Calculated properties

PBEsol gives Si2GeC (P-4m2) (remark: doubtful: the cell and its end members may not have kept one structure) a ΔE_mix vs. F-43m SiC and F-43m SiGe of 408.5 meV/atom.